DFT results

LiRhO2(0001) [R-3m]/CsICl2(01-12) [R-3m] heterointerface
functional: r²SCAN+rVV10 with HSE06 band edges
valence offset (film less substrate): 1.21 eV
conduction offset (film less substrate): 1.38 eV

GaSb(110) [F-43m]/InAs(110) [F-43m] heterointerface
functional: r²SCAN+rVV10 with HSE06 band edges
valence offset (film less substrate): 0.58 eV
expt.: the interface of GaSb with InAs: valence band offset 0.51 eV (GaSb's edge is the higher, (001) face)

Cmce BaB2Se6(001) on Fd-3m La2Zr2O7(110)
functional: r²SCAN+rVV10 with HSE06 band edges
valence offset (film less substrate): 1.69 eV
conduction offset (film less substrate): -1.26 eV

MoS2(0001) [R3m]/PbTiO3(100) [P4mm] heterointerface
functional: r²SCAN+rVV10 with HSE06 band edges
valence offset (film less substrate): 0.11 eV
conduction offset (film less substrate): -1.34 eV